First-principles data

Task: estimate the HSE result for P on Si's site in Si2N2O [Cmc21] (charge 0, spin 1/2, about C1 symmetry, nucleus: N with 2 Si at 1.71 Å and 1 P at 1.81 Å, 1.81 Å from the atom with the most spin) (remark: this charge is never the stable one).
Answer: net p spin on the atom (in its PAW sphere) 0.125 electrons

Q: What does HSE give for a vacancy–Mg defect pair (v_O–Mg_Si) in α-quartz SiO2 [P3221, no. 154] (charge -1, spin 1/2, about C1 symmetry, nucleus: O with 2 Si at 1.61 Å, 1.61 Å from the atom with the most spin)?
A: The net p spin on the atom (in its PAW sphere) is 0.036 electrons.

Q: What does HSE give for an interstitial Fe atom in alpha-Al2O3 [R-3c, no. 167] (charge -1, spin 1/2, about C1 symmetry, nucleus: O with 4 Al at 1.87 to 1.98 Å, 2.53 Å from the atom with the most spin) (remark: this charge is never the stable one)?
A: The net p spin on the atom (in its PAW sphere) is 0.011 electrons.

Q: What does HSE give for a Fe atom occupying a Ga lattice site in beta-Ga2O3 [C2/m, no. 12] (charge 0, spin 5/2, on the Ga site with 6 O at a mean 2.00 Å, about Cs symmetry, nucleus: O with 2 Ga at 1.83 to 1.95 Å and 1 Fe at 1.96 Å, 1.96 Å from the atom with the most spin, mean of 2 alike)?
A: The net p spin on the atom (in its PAW sphere) is 0.107 electrons.